Crystal & Space group & Theory & Result \\
\hline
monoclinic AuRhF$_{6}$ & C2/m, monoclinic & r²SCAN+rVV10 & calculated 1L band gap 0.21 eV; calculated monolayer direct band gap 0.29 eV; calculated single-layer band gap including spin-orbit interaction 0.22 eV \\
AgSb2F12 & P-1 & HSE & calculated 1L band gap 3.08 eV \\
C6H18HgMnN4Sb2Se5 & P-1 & r²SCAN+rVV10 & calculated 1L band gap 1.65 eV; calculated single-layer band gap including spin-orbit interaction 1.61 eV \\
trigonal ZnS$_{2}$O$_{6}$F$_{2}$ & P$\bar{3}$, trigonal & HSE & calculated 1L band gap 7.52 eV \\